With transition-state theory on optB88-vdW//r2SCAN+rVV10, we obtain for the reaction O-[C3H9Si]* + Hf(NMe2)4 → O-Hf(NMe2)3* + [C3H9Si]NMe2 (Hf(NMe2)4 = tetrakis(dimethylamido)hafnium) at a full inhibitor layer of (dimethylamino)trimethylsilane (bound by SiMe3(NMe2) + H* → SiC3H9* + C2H7N; 2.5 per nm²) on amorphous HfO2 with 6.7×10¹⁴ OH/cm² (1.19 nm² cell, gas at 10 Pa) (remark: not checked against measurements; an unconfirmed saddle; one patch of a glass that a learned potential made; other bonds change too; with estimated vibrations) a log10 of the net rate per site in s⁻¹, ignoring competing reactions (150 °C) of -14.5, a log10 of the net rate per site in s⁻¹, ignoring competing reactions (250 °C) of -12.8 and a log10 of the net rate per site in s⁻¹, ignoring competing reactions (350 °C) of -11.6.